Computed values

With DFT (PBEsol), we obtain for Cd substituting for In in Ba2Zn4InGe3 [P-4m2] (1 in 4) a substitution energy E_sub of 0.31 eV.